Simulation summary

## LiIn3 in Pm-3m
r2SCAN results
remark: doubtful
mean Fermi velocity ⟨v$_{F}$⟩: 12.55 10⁵ m/s

## In$_{2}$NP in P-6m2
rev-vdW-DF2 results
mean Fermi velocity ⟨v$_{F}$⟩: 2.266 10⁵ m/s

## Sn₂AsBr in Amm2
LDA results
mean Fermi velocity ⟨v$_{F}$⟩: 4.851 10⁵ m/s

## rocksalt CdSe, ε_[111] = +1.2%, uniaxial
PBEsol results
mean Fermi velocity ⟨v$_{F}$⟩: 4.279 10⁵ m/s
energy relative to the unstrained structure: 0.587 meV per atom
stress along the uniaxial loading direction (positive for tension): 0.707 GPa

## HgPbBi$_{2}$ in P3m1
LDA (VWN) results
remark: doubtful
mean Fermi velocity ⟨v$_{F}$⟩: 4.162 10⁵ m/s

## TaSiCSn in Pmm2
LDA results
mean Fermi velocity ⟨v$_{F}$⟩: 3.787 10⁵ m/s

## Zr2Au in I4/mmm
PBEsol results
mean Fermi velocity ⟨v$_{F}$⟩: 4.323 10⁵ m/s

## TaNbP$_{2}$ in R-3m, using the TaNbAs$_{2}$ cell parameters
PBEsol results
remark: doubtful
mean Fermi velocity ⟨v$_{F}$⟩: 5.162 10⁵ m/s

## ZrAl2Sn in Pmm2
WC results
remark: doubtful
mean Fermi velocity ⟨v$_{F}$⟩: 4.819 10⁵ m/s

## Co2GeSi in P4/mmm, at 8 GPa
revTPSS results
remark: doubtful
mean Fermi velocity ⟨v$_{F}$⟩: 4.264 10⁵ m/s

## WMo$_{3}$ in P4/mmm
PBEsol results
remark: doubtful
mean Fermi velocity ⟨v$_{F}$⟩: 6.025 10⁵ m/s

## AgAlTe$_{2}$ in P-3m1, under biaxial strain of +3% in the (0001) plane, other dimensions fixed
PBEsol results
mean Fermi velocity ⟨v$_{F}$⟩: 3.991 10⁵ m/s
energy relative to the unstrained structure: 16.73 meV per atom
mean in-plane stress σ$_{∥}$ (positive = tensile): 3.520 GPa

## TaN in P63/mmc, on the lattice of ZrN
PBE results
remark: doubtful
mean Fermi velocity ⟨v$_{F}$⟩: 4.951 10⁵ m/s

## β-MgPd$_{3}$ in Pm-3m
r2SCAN results
remark: doubtful
mean Fermi velocity ⟨v$_{F}$⟩: 3.747 10⁵ m/s

## NiAg in R-3m
WC results
mean Fermi velocity ⟨v$_{F}$⟩: 3.070 10⁵ m/s

## Pr$_{3}$Tl in Pm-3m, using the La$_{3}$Tl cell parameters
PBE results
mean Fermi velocity ⟨v$_{F}$⟩: 0.500 10⁵ m/s
spin polarisation of the electronic states near the Fermi level: 86.96 %
maximum local spin moment: 2.280 μ_B